Compound & Space group & Case & Method & Remark & Migration barrier (in all three dimensions) [eV] & Top of the highest hop in which the guest moves (above the lowest guest-vacancy pair) [eV] \\
\hline
Ti2CN & I41/amd & indium diffusion by exchange with a vacancy, alloy with ordered site occupancy, diffusing atom at a Ti lattice site, forming a pair with a missing Ti atom & r²SCAN & not checked against measurements; activation energies built on it missed their lab check & 4.26 & 2.06 \\